Calculated properties

- breakdown of Mo(C₂H₅)F₂ already adsorbed on molybdenum (110) into MoF₂* and C₂H₅*: r2SCAN+rVV10//rev-vdW-DF2 (remark: this method puts whole depositions too far uphill) surface reaction energy ΔE, each adsorbate in its own cell -0.78 eV
- dissociation of adsorbed HBr into adsorbed Br and H on Al/Sc-terminated Al₃Sc(111): RPBE//rev-vdW-DF2 (remark: not checked against measurements) surface reaction energy ΔE, each adsorbate in its own cell -1.71 eV